## SrPd2Zn (#166)
MACE-MPA-0 (machine-learned potential) results
bulk modulus B0: 51 GPa

## ordered Sc0.6In0.4N (#166)
DFT (PBEsol) results
bulk modulus B0: 200 GPa

## Ag3SbO4 (#218)
MACE-MPA-0 (machine-learned potential) results
bulk modulus B0: 72 GPa

## ordered Ba0.5Ca0.5ZnSn (#164)
HSE06 hybrid DFT results
bulk modulus B0: 40 GPa

## NiPt3Cu8 (#164)
DFT (PBEsol) results
bulk modulus B0: 204 GPa

## ZnHfSb (#129)
PET-OMat-S (machine-learned potential) results
bulk modulus B0: 78 GPa

## YAlSi2O7 (#5)
DFT (PBEsol) results
bulk modulus B0: 158 GPa

## Ag3PdCu2Sn2 (#38)
SevenNet-0 (machine-learned potential) results
bulk modulus B0: 94 GPa

## BaSc2As2 (#139)
DFT (PBEsol) results
bulk modulus B0: 45 GPa

## ordered TiS0.5SeTe0.5 (#156)
rVV10 results
bulk modulus B0: 36 GPa

## LaAg5 (#216)
HSE06 hybrid DFT results
bulk modulus B0: 75 GPa

## CoCuSn2 (#164)
DFT (PBEsol) results
bulk modulus B0: 115 GPa

## MnRhPtIn (#216)
HSE06 hybrid DFT results
remark: doubtful: the cell is unstable against strain in DFT
bulk modulus B0: 164 GPa

## ScAgIn2 (#225)
DFT-LDA results
bulk modulus B0: 84 GPa

## YGa3 (#221)
r2SCAN meta-GGA results
bulk modulus B0: 73 GPa

## Pt2CuGa (#65)
PET-MAD-S 1.6 (machine-learned potential) results
bulk modulus B0: 187 GPa